According to DFT-PBEsol, monoclinic manganese cobalt phosphide (MnCoP4) in P2/m, monoclinic (lattice parameters set to MnRuP4 values) has a density of states within about 0.2 eV of the Fermi energy of 0.319 states/eV per atom, a spin polarization near the Fermi level of -41.58 % and a largest on-site spin moment of 0.520 μ_B.